Calculated properties

[PBE] AsCsHg (Cmcm, orthorhombic): atomic volume = 41.9 A^3/atom
[r2SCAN+rVV10] CsCdAuTe2 (Cmme): ΔHf = -0.69 eV per atom